- the gas-phase reaction [BMe2(OEt)]2 → 2 BMe2(OEt): ωB97M-V//PBE0-D3(BJ) (remark: not checked against measurements) dissociation enthalpy ΔH at 298 K 28.2 kJ mol⁻¹, reaction Gibbs free energy at 298 K and 1 bar -41 kJ mol⁻¹, reaction Gibbs free energy at 500 K and 1 bar -86 kJ mol⁻¹, reaction Gibbs free energy at 700 K and 1 bar -129 kJ mol⁻¹